Calculations on Fr2PdTe2 in Immm with r2SCAN+rVV10 yield a mean Bader basin volume (Fr) of 43.1 Å³, a mean Bader basin volume (Pd) of 25.2 Å³ and a mean Bader basin volume (Te) of 42.3 Å³.

Calculations on La₄NiZn in F-43m, cubic with DFT-r2SCAN yield a mean Bader basin volume (La) of 29.2 Å³, a mean Bader basin volume (Ni) of 24.5 Å³ and a mean Bader basin volume (Zn) of 27.5 Å³.

Calculations on Co2Fe3W(PO4)6 in R3 with r2SCAN+U yield a mean Bader basin volume (Co) of 10.8 Å³, a mean Bader basin volume (Fe) of 7.4 Å³, a mean Bader basin volume (W) of 9.7 Å³, a mean Bader basin volume (P) of 2.8 Å³ and a mean Bader basin volume (O) of 15.1 Å³.

Calculations on Na₃NpHf₂N₆ in C2/m, monoclinic with DFT-r2SCAN yield a mean Bader basin volume (Na) of 8.4 Å³, a mean Bader basin volume (Np) of 14.0 Å³, a mean Bader basin volume (Hf) of 10.9 Å³ and a mean Bader basin volume (N) of 16.1 Å³.

Calculations on PdCuAu in Cmcm, orthorhombic with DFT-r2SCAN yield a mean Bader basin volume (Pd) of 15.7 Å³, a mean Bader basin volume (Cu) of 11.2 Å³ and a mean Bader basin volume (Au) of 17.3 Å³.

Calculations on kurgantaite SrCaB₅O₉Cl·H₂O with DFT-r2SCAN yield a mean Bader basin volume (Sr) of 17.8 Å³, a mean Bader basin volume (Ca) of 12.2 Å³, a mean Bader basin volume (H) of 1.8 Å³, a mean Bader basin volume (B) of 1.3 Å³, a mean Bader basin volume (O) of 13.8 Å³ and a mean Bader basin volume (Cl) of 30.3 Å³.

With DFT-r2SCAN, we obtain for RaCaSn in Pnma, orthorhombic a mean Bader basin volume (Ra) of 38.4 Å³, a mean Bader basin volume (Ca) of 18.0 Å³ and a mean Bader basin volume (Sn) of 63.7 Å³.

With DFT-r2SCAN, we obtain for Fe2Pt9Au in P4/mmm a mean Bader basin volume (Fe) of 9.4 Å³, a mean Bader basin volume (Pt) of 16.2 Å³ and a mean Bader basin volume (Au) of 15.8 Å³.

Calculations on Sr₃CrSbO₇ in I4mm, tetragonal with r2SCAN+U yield a mean Bader basin volume (Sr) of 16.5 Å³, a mean Bader basin volume (Cr) of 7.6 Å³, a mean Bader basin volume (Sb) of 8.4 Å³ and a mean Bader basin volume (O) of 13.7 Å³.

With r2SCAN+rVV10, we obtain for La₂SbP in R-3m, rhombohedral a mean Bader basin volume (La) of 23.4 Å³, a mean Bader basin volume (Sb) of 42.8 Å³ and a mean Bader basin volume (P) of 34.5 Å³.

Calculations on Rh2IrZn8 in Immm with DFT-r2SCAN yield a mean Bader basin volume (Rh) of 17.9 Å³, a mean Bader basin volume (Ir) of 20.1 Å³ and a mean Bader basin volume (Zn) of 12.3 Å³.

With DFT-r2SCAN, we obtain for Zr₂TiIn₃ in Cmmm, orthorhombic a mean Bader basin volume (Zr) of 18.3 Å³, a mean Bader basin volume (Ti) of 14.6 Å³ and a mean Bader basin volume (In) of 25.2 Å³.

Calculations on La₂SbO₂ in I4/mmm, tetragonal with DFT-r2SCAN yield a mean Bader basin volume (La) of 20.9 Å³, a mean Bader basin volume (Sb) of 46.3 Å³ and a mean Bader basin volume (O) of 13.7 Å³.

Calculations on Ag₄MnCl₇ in P1, triclinic with r2SCAN+U yield a mean Bader basin volume (Ag) of 19.0 Å³, a mean Bader basin volume (Mn) of 11.3 Å³ and a mean Bader basin volume (Cl) of 25.6 Å³.

Calculations on La3RhIn2Al3 in P-62m with DFT-r2SCAN yield a mean Bader basin volume (La) of 24.0 Å³, a mean Bader basin volume (Rh) of 28.4 Å³, a mean Bader basin volume (In) of 32.2 Å³ and a mean Bader basin volume (Al) of 19.5 Å³.

With DFT-r2SCAN, we obtain for ZrRuZn₄ in F-43m, cubic a mean Bader basin volume (Zr) of 13.8 Å³, a mean Bader basin volume (Ru) of 20.2 Å³ and a mean Bader basin volume (Zn) of 13.1 Å³.

Calculations on Li₁₇Ag₃Sn₆ in P31m, trigonal with DFT-r2SCAN yield a mean Bader basin volume (Li) of 4.0 Å³, a mean Bader basin volume (Ag) of 31.6 Å³ and a mean Bader basin volume (Sn) of 52.2 Å³.

With DFT-r2SCAN, we obtain for Pd₃Pt₁₂Ga in P4/mmm, tetragonal a mean Bader basin volume (Pd) of 13.5 Å³, a mean Bader basin volume (Pt) of 15.9 Å³ and a mean Bader basin volume (Ga) of 10.0 Å³.

Calculations on HgC₄N₂H₄Cl₂ in C2/m, monoclinic with r2SCAN+rVV10 yield a mean Bader basin volume (Hg) of 19.2 Å³, a mean Bader basin volume (C) of 9.6 Å³, a mean Bader basin volume (N) of 13.5 Å³, a mean Bader basin volume (H) of 5.6 Å³ and a mean Bader basin volume (Cl) of 30.1 Å³.

With DFT-r2SCAN, we obtain for Zr2MnIn in Pmma a mean Bader basin volume (Zr) of 18.2 Å³, a mean Bader basin volume (Mn) of 19.8 Å³ and a mean Bader basin volume (In) of 26.6 Å³.

With r2SCAN+U, we obtain for K₃Ca₂VF₉ in P-3m1, trigonal a mean Bader basin volume (K) of 20.6 Å³, a mean Bader basin volume (Ca) of 11.0 Å³, a mean Bader basin volume (V) of 10.1 Å³ and a mean Bader basin volume (F) of 16.4 Å³.

Calculations on ScHfRu in Amm2 with DFT-r2SCAN yield a mean Bader basin volume (Sc) of 11.7 Å³, a mean Bader basin volume (Hf) of 19.0 Å³ and a mean Bader basin volume (Ru) of 25.5 Å³.

Calculations on PdPtCuIn in Pmmm, orthorhombic with DFT-r2SCAN yield a mean Bader basin volume (Pd) of 16.4 Å³, a mean Bader basin volume (Pt) of 19.3 Å³, a mean Bader basin volume (Cu) of 11.7 Å³ and a mean Bader basin volume (In) of 14.0 Å³.

With DFT-r2SCAN, we obtain for Ca11AlP9 in Iba2 a mean Bader basin volume (Ca) of 14.2 Å³, a mean Bader basin volume (Al) of 7.2 Å³ and a mean Bader basin volume (P) of 35.2 Å³.